{"compound": "BaB6", "space_group": "Pm-3m", "system": "-3.6% biaxial strain in the (110) plane", "method": "PBE+D3(BJ)", "lowest optical phonon at the zone centre (negative if imaginary) [cm⁻¹]": 187.5}
{"compound": "MgTlGe", "space_group": "P63mc", "method": "PBEsol", "density of states within about 0.2 eV of the Fermi level [states/eV per atom]": 0.438}
{"compound": "double perovskite Cs2AgSbBr6", "method": "PBE+D3", "mean electron effective mass [electron masses]": 0.27}
{"compound": "hexagonal molybdenum rhenium telluride MoReTe4", "space_group": "P-6m2, No. 187", "system": "pressure: 2 GPa", "method": "LDA", "net magnetic moment [μB per atom]": 0.00}
{"compound": "LiO4Cl", "system": "two-dimensional crystal", "method": "PBEsol", "electron affinity [eV]": 1.94}
{"compound": "Ba2TiSnO6", "space_group": "P4/mmm", "system": "-2.4% uniaxial strain along [001]", "method": "SevenNet-0 (machine-learned potential)", "energy relative to the unstrained cell [meV/atom]": 5.795, "uniaxial stress, positive in tension [GPa]": -5.755}
{"compound": "EuCo2Al9", "space_group": "P6/mmm", "system": "+3% uniaxial strain along [1-100]", "method": "PBE", "net magnetic moment [μB per atom]": 0.58}
{"compound": "trigonal Mg2SbCl", "space_group": "P3m1, No. 156", "method": "PET-OMat-S (machine-learned potential)", "volume [Å³ per atom]": 27.9}